DFT results

With r²SCAN+rVV10, we obtain for gadolinium-doped tetragonal Hf0.5Zr0.5O2 (space group P42/nmc) with Gd on 6.25% of its cation sites and compensating vacancies on 1.56% of its O sites (in-plane lattice fixed to the polar phase's (001) plane at -1% biaxial strain, most stable orientation of this phase, one Hf15Zr15Gd2O63 special quasirandom structure) (remark: the tetragonal cell is distorted, and is tetragonal only on average) an average volume per cation of 33.86 Å³ and a mean in-plane stress (tensile positive) of 0.1 GPa.
With r2SCAN, we obtain for an O atom (bonded to 1 In, 1 Ga and 2 Zn; to 1 In, 1 Ga and 1 Zn without the defect; 3.70 Å from the defect) at an O vacancy holding one H (charge +1; as H on metal; the missing O was bonded to 1 In, 1 Ga and 1 Zn; nearest metals In at 1.9 Å, Ga at 2.3 Å, Zn at 2.4 Å, In at 2.8 Å and In at 3.4 Å) in am-InGaZnO4 (remark: not checked against measurements; a learned potential made the glass; without the cell's charged background, about 0.2 eV higher per unit of positive charge; with the core hole its sign may differ) an initial-state ΔBE(O 1s) vs. the O mean in the defect-free film of 0.16 eV and an initial-state contribution to the O 1s binding energy shift, referenced to the same atom with no defect present of -0.11 eV.
With PBEsol (partly with r²SCAN force constants) + T-matrix and Boltzmann transport, we obtain for C in an interstitial position (C_{i}) in sapphire (Al2O3) (q = +4, defect density 1×10²⁰ cm⁻³, without phonon-carrier scattering, orientational average) (remark: the same calculation in r2SCAN missed its lab check on dopants that give free carriers; the defect's scattering is probably a little low) a phonon thermal conductivity at 300 K including only the defect's force-constant perturbation and not its mass of 27.5 W/(m K).
With rev-vdW-DF2, we obtain for cyclo[CH2CH2CH2CH2CH2CH2] adsorbed on Ru(0001) (remark: this method missed its lab check) an E_ads (negative if bound) of -0.71 eV and a reaction energy of formation from gaseous CH4 and gaseous H2 of 3.10 eV.